Simulation summary

We ran r2SCAN+D3(BJ) on the neutral O interstitial (O_i) in monoclinic Ga5N2As3 (C2) (30-atom supercell, referenced to the pure elements) and found that its E_form is -1.1 eV. When the neutral N interstitial (N_i) in tetragonal ScHf4In5 intermetallic (P4/mmm) (40-atom supercell, referenced to the pure elements) is calculated with PBEsol (remark: doubtful), the E_form is -1.3 eV. We ran r2SCAN on a neutral Si vacancy (V_Si) in tetragonal SrAl3Si (strontium aluminum silicide) (I4mm) (45-atom supercell, referenced to the pure elements) and found that its E_form is 1.0 eV. We ran N12 on a neutral Zr vacancy (V_Zr) in tetragonal Zr2Sn intermetallic (I4/mcm) (Zr-rich environment, 24 atoms per supercell) (remark: doubtful: it includes the strain energy of another functional's geometry) and found that its E_form is 3.9 eV. When a neutral Bi vacancy (4-fold site) in HfZr2Ni4Bi4 (Fmm2) (33-atom cell, from the pure elements) is calculated with rVV10 (remark: doubtful: it includes the strain energy of another functional's geometry), the E_form is 3.5 eV. We ran PBEsol on a neutral O vacancy (V_O) (next to 1 Ta) in tetragonal Sr2TaO4 (strontium tantalum oxide) (I4/mmm) (35-atom supercell, referenced to the pure elements) and found that its E_form is 5.7 eV. When the neutral H interstitial (H_i) in tetragonal TiNbZn2 intermetallic (P4/mmm) (32-atom supercell, referenced to the pure elements) is calculated with MACE-MPA-0 (machine-learned potential), the E_form is -0.2 eV. We ran MACE-MPA-0 (machine-learned potential) on a neutral Fe vacancy (V_Fe) (site 3 of 4) in monoclinic Fe4Co5Ni7 intermetallic (P2/m) (32-atom supercell, referenced to the pure elements) and found that its E_form is 1.9 eV.